LiCe2HO3 [Immm] by r2SCAN meta-GGA (remark: the magnetic order is undecided) → magnetic moment 0.0 μB per atom
TlCrO3 [R3c] by r2SCAN+U+rVV10 → magnetic moment 0.0 μB per atom
Li2LuSbS4 [R-3m] by HSE06 hybrid DFT → magnetic moment 0.0 μB per atom
Pb2SeBr2 [P-3m1] by r2SCAN+rVV10 → magnetic moment 0.0 μB per atom
K3BF6 [Fm-3m] by r2SCAN meta-GGA → magnetic moment 0.0 μB per atom
KNbN2 [I-42d] by HSE06 hybrid DFT → magnetic moment 0.0 μB per atom
TlAsS2 [R-3m] by r2SCAN+rVV10 → magnetic moment 0.0 μB per atom
rock-salt SnS [Fm-3m] by r2SCAN meta-GGA → magnetic moment 0.0 μB per atom
InOBr [Pmmn] by vdW-DF-cx → magnetic moment 0.0 μB per atom
Li2HgSiTe4 [I-42m] by r2SCAN+rVV10 → magnetic moment 0.0 μB per atom
NdRu2Rh2B4 [P-4] by DFT (PBEsol) (remark: 4f moments left out) → magnetic moment 0.0 μB per atom
CaAu2 [I4/mmm] by r2SCAN meta-GGA → magnetic moment 0.0 μB per atom
Hf2Ru3As2 [R3m] by r2SCAN+rVV10 → magnetic moment 0.0 μB per atom
half-Heusler CePdBi by r2SCAN+rVV10 (remark: the magnetic order is undecided) → magnetic moment 0.0 μB per atom
Mg4ScPS4 [Pm] by r2SCAN meta-GGA → magnetic moment 0.0 μB per atom
ZrS3 [P2_1/m] by r2SCAN+rVV10 → magnetic moment 0.0 μB per atom